Simulation summary

bixbyite indium(III) oxide, complex of Zn incorporated on the In sublattice and a F interstitial defect | PBE0 (remark: Zn_In–F_i can rearrange into a lower defect) | transition level above valence band (-1/-2) 2.07 eV
La1.5Lu0.5O3 (Ia-3), random substitutional alloy | HSE | theoretical band gap with spin-orbit coupling 4.76 eV
scheelite-type calcium molybdate (I41/a), C incorporated on the O sublattice | HSE (remark: further charges may be stable) | transition level above valence band (+1/0) 3.22 eV | transition level below conduction band (+1/0) 1.85 eV | transition level above valence band (0/-2) 3.80 eV | transition level below conduction band (0/-2) 1.26 eV
ordered Mg0.5Cd0.5Se (R3m), Se on the Cd site | r2SCAN+rVV10 with HSE06 band edges (remark: further charges may be stable) | unpaired electrons (charge +2) 0.00 | unpaired electrons (charge +1) 1 | unpaired electrons (charge 0) 0.00 | unpaired electrons (charge -2) 0.00
Ca3Al3NbSi2O14 (P321), P on Si's site | r2SCAN with HSE06 band edges | emission width at 300 K (hole capture at charge 0) 0.75 eV
diamond (carbon), complex of Al on a lattice site and Ge on a lattice site | r²SCAN | transition level above valence band (+1/0) 2.04 eV | transition level above valence band (0/-1) 2.65 eV
Sr3(BO3)As (P63/mmc), (10-11) surface plane, terminated by a half layer of As over Sr, from the bulk band edges | HSE | electron affinity 0.7 eV
WC-type zirconium monotelluride | r²SCAN | nearest neighbours (Zr–Te) 2.93 Å